Crystal; Functional; Remark; Electronic dielectric constant; Static dielectric constant
melt-quenched amorphous Hf₀.₆₆Ta₀.₁₇Zr₀.₁₇Ox; r²SCAN+rVV10; a learned potential made the glass; 4.42; 19.7
melt-quenched amorphous Ta₀.₄Si₀.₃₉Hf₀.₂₁Ox; r²SCAN+rVV10; a learned potential made the glass; 3.28; 10.4
melt-quenched amorphous Si₀.₅₂Al₀.₂₈Ge₀.₂Ox; r²SCAN+rVV10; a learned potential made the glass; 2.33; 4.95
amorphous In81Ge19 oxide; r²SCAN+rVV10; a learned potential made the glass; 4.29; 16.2
melt-quenched amorphous ZnInSiOx (Zn:In:Si = 77:13:10); r²SCAN+rVV10; a learned potential made the glass; 3.95; 11.8
amorphous Si40Al36La24 oxide; r²SCAN+rVV10; a learned potential made the glass; 2.90; 10.4
melt-quenched amorphous Nb₀.₆₆Ta₀.₁₃Zn₀.₀₈Te₀.₁₃Ox; r²SCAN+rVV10; a learned potential made the glass; 4.44; 28.0
amorphous Al71Si15Ca14 oxide; r²SCAN+rVV10; a learned potential made the glass; 2.72; 8.56